First-principles data

- cyclo[CH2CH2CH2CH2CH2CH2CH2CH] adsorbed on Ir(111): optB88-vdW//rev-vdW-DF2 (remark: the same calculation in rev-vdW-DF2 missed its lab check) formation energy ΔEf with respect to gaseous CH4 and H2 5.04 eV